Crystal & Symmetry & Method & Remark & Result \\
\hline
AgNi2IrO6 & R3 & r2SCAN+U & elastically unstable & C44 -8.1 GPa; C14 40.7 GPa \\
Li4Pt2AlGe & P-4m2 & DFT-r2SCAN & - & V_zz(Pt) 4.58 ×10²¹ V/m²; η_Q(Pt) 0.89 \\
LaPdPt2 & P4/mmm & DFT-r2SCAN & - & V_zz(Pt) -19.3 ×10²¹ V/m²; η_Q(Pt) 0.21 \\
SrIrTeO6 & P312 & DFT-r2SCAN & - & absolute value of the spin moment μ_S at the Ir site (SOC included) 0.36 Bohr magnetons \\
Bi2GeTe4(0001) (R-3m) on a LaN(100) (Fm-3m) substrate & - & r2SCAN+rVV10 with HSE06 band edges & - & ΔE_c (Bi2GeTe4 relative to LaN) -0.66 eV \\
MnRh3S4 & P-43m & r2SCAN with spin–orbit coupling & - & Mn orbital moment for magnetization along the a axis 0.001 Bohr magnetons; Rh orbital moment for magnetization along the a axis 0.018 Bohr magnetons; S orbital moment for magnetization along the a axis 0.002 Bohr magnetons; m_orb(Mn) for M ∥ b 0.003 Bohr magnetons; m_orb(Rh) for M ∥ b 0.023 Bohr magnetons; m_orb(S) for M ∥ b 0.002 Bohr magnetons \\
HfV2 & I4122 & r2SCAN with spin–orbit coupling & - & MAE/V -0.95 MJ/m³; magnetocrystalline anisotropy (MCA) -0.15 meV per magnetic atom \\
Ag2MnSb2S6 & C2/m & DFT-r2SCAN & - & phonon free energy F_ph(200 K) 1 meV atom⁻¹ \\